DFT results

The (31-2) surface of Cs5RbIn2Bi2As2 (C2/m) was studied in r2SCAN+rVV10, where its surface energy per unit area equals 0.3 J m-2. A (210)-oriented surface of CaPb₃Te₄ (Pm3̄m, No. 221) was studied in r2SCAN+rVV10, where its surface energy per unit area equals 0.5 J m-2. A (121)-oriented surface of BiNa₂SbSe₄ (P2₁/m, No. 11) was studied in DFT (r2SCAN), where its surface energy per unit area equals 0.3 J m-2. A (101̄3)-oriented surface of BaCsSb (P6₃/mmc, No. 194) was studied in DFT (r2SCAN), where its surface energy per unit area equals 0.3 J m-2. A (110)-oriented surface of BiFeO₃ (Pna2₁, No. 33) was studied in r2SCAN+U, where its surface energy per unit area equals 0.7 J m-2. A (110)-oriented surface of Ba₃GaITe₄ (I4/mcm, No. 140) was studied in DFT (r2SCAN), where its surface energy per unit area equals 0.3 J m-2. Within DFT (r2SCAN), a (102)-oriented surface of Al₂SeSi (I4̄2d, No. 122) is found to have a surface energy per unit area of 0.8 J m-2. Within DFT (PBEsol), the (211) surface of Zr2Ru6B (Fm-3m) is found to have a surface energy per unit area of 2.9 J m-2. Within DFT (r2SCAN), a (310)-oriented surface of AsNaTe₂ (I4₁md, No. 109) is found to have a surface energy per unit area of 0.2 J m-2. Within r2SCAN+rVV10, the (010) surface of BiRh2AsTe2 (P21) is found to have a surface energy per unit area of 1.0 J m-2. A (213̄0)-oriented surface of GaLuO₃ (P6₃cm, No. 185) was studied in DFT (r2SCAN), where its surface energy per unit area equals 1.2 J m-2. A (302̄)-oriented surface of In₄MgSe₇ (P2₁, No. 4) was studied in DFT (r2SCAN), where its surface energy per unit area equals 0.4 J m-2. A (112̄2)-oriented surface of HMo₃O₈Sc (P6₃mc, No. 186) was studied in r2SCAN+U (remark: may be polar), where its surface energy per unit area equals 1.5 J m-2. A (312̄)-oriented surface of C₃N₂NbTi₄ (C2/m, No. 12) was studied in DFT (r2SCAN), where its surface energy per unit area equals 1.6 J m-2. A (201)-oriented surface of B₃NSc₃ (C2/m, No. 12) was studied in DFT (PBEsol), where its surface energy per unit area equals 2.0 J m-2. A (103)-oriented surface of AlNaSb₄ (Pnma, No. 62) was studied in r2SCAN+rVV10, where its surface energy per unit area equals 0.6 J m-2.